Simulation summary

formula	symmetry	case	method	remark	result	experimental value
As2 Ga3 In1 N2	Pm, No. 6	-	DFT (PBE)	-	near-Fermi-level density of states (DOS, window half-width ≈ 0.4 eV) 0.108 states/eV per atom	-
Br2 Cu1 O2 Sr2(100) slab	I4/mmm, No. 139	6.0 Å film	DFT-LDA	-	surface energy 1.19 J/m^2	-
Al2 Li1 Na1 Se4(110) slab	C2221, No. 20	13.2 Å film	PBE+D3(BJ)	-	EA 3.02 eV	-
ordered Sn0.2Si0.8C	I-4m2, No. 119	-	mBJ	-	calculated band-gap energy 1.91 eV	-
β-LiAg	Pm-3m, No. 221	-	PBE+D3(BJ)	-	incompressibility 54 GPa	-
C54-TiSi2(010) slab	-	10.3 Å film	DFT (PBE)	-	E_vac − EF 4.59 eV	TiSi2 (Fddd): work function 3.95 eV
Ge1 Ni2(11-20) slab	P63/mmc, No. 194	4.0 Å film	DFT (PBE)	-	near-Fermi-level density of states (DOS, window half-width ≈ 0.2 eV) 1.050 states/eV per atom	-
O4 Sc1 Ta1	C2/c, No. 15	neutral missing Ta atom, 24-atom cell, from the pure elements	DFT (PBE)	-	defect formation energy 16.47 eV	-
ordered Al0.75In0.25	I4/mmm, No. 139	-	PET-MAD-S 1.6 (machine-learned potential)	-	incompressibility 76 GPa	-
O6 Sr2 Ti1 Zr1	Fm-3m, No. 225	-	r2SCAN meta-GGA	doubtful: the cell and its end members may not have kept one structure	ΔE_mix vs. Pm-3m SrTiO3 and Pm-3m SrZrO3 0.567 meV atom⁻¹	-
Hf4 S16 Ti1 Zr3	P-3m1, No. 164	-	DFT-LDA	doubtful: it includes the strain energy of another functional's geometry	ΔE_mix vs. P-3m1 HfZrS4 and P-3m1 HfTiS4 2.125 meV atom⁻¹	-
PtPdSi	I-4m2	Ge substituting for Si, 1 in 8	DFT (PBEsol)	-	cell parameter a 4.022 Å; lattice parameter c 5.673 Å; mean dopant–neighbour distance over the 8 closest atoms 2.501 Å; per-atom volume change ΔV/V0 0.871 %	-